{"formula": "AgSnAsS4", "sg": "Imma, No. 74", "xc": "r2SCAN meta-GGA", "electron density-of-states effective mass [m_e]": 0.35, "N_c at 300 K [per cm³]": 5.2e+18, "CB1–CB2 separation [eV]": 0.16, "hole effective mass [m_e]": 1.4, "density of states effective mass of holes [m_e]": 4.7, "hole effective density of states (Nv) at 300 K [per cm³]": 2.6e+20}
{"formula": "BaYMg4", "sg": "F-43m, No. 216", "xc": "r2SCAN meta-GGA", "imaginary dielectric function ε_2 (interband only) at 0.5 eV": 75, "imaginary dielectric function ε_2 (interband only) at 0.75 eV": 90, "imaginary dielectric function ε_2 (interband only) at 1 eV": 32, "imaginary dielectric function ε_2 (interband only) at 1.25 eV": 25, "imaginary dielectric function ε_2 (interband only) at 1.5 eV": 12, "imaginary dielectric function ε_2 (interband only) at 2 eV": 7.2}
{"formula": "Tl2SnAs2O6", "sg": "P-3m1, No. 164", "xc": "r2SCAN+rVV10", "in-plane (ab) electron effective mass [m_e]": 1.0, "electron effective mass along the c axis [m_e]": 0.44}
{"formula": "Sc3NiPd2Ga3", "sg": "P-62m, No. 189", "xc": "r2SCAN meta-GGA", "average volume per atom [Å³/atom]": 16.5}
{"formula": "Sb2O(SO4)(TeO3)", "sg": "P-1, No. 2", "xc": "r2SCAN meta-GGA", "E above hull [meV per atom]": 0.0, "E_coh per atom [eV per atom]": 4.11, "crystal density [g/cc]": 4.78, "E_form (SOC) [eV per atom]": -1.348}
{"formula": "Sc2MgMo", "sg": "Pmmm, No. 47", "xc": "r2SCAN meta-GGA", "λ_dip (reflectance) [nm]": 630, "R at the reflectance dip [%]": 48}
{"formula": "Hf2IrZn", "sg": "P21/m", "xc": "r2SCAN meta-GGA", "average volume per atom [Å³/atom]": 18.2}
{"formula": "AgZn4Al", "sg": "F-43m, No. 216", "xc": "r2SCAN meta-GGA", "shortest Zn–Zn bond length [Å]": 2.52, "nearest-neighbour Ag–Zn distance [Å]": 2.96, "nearest-neighbour Zn–Al distance [Å]": 2.96}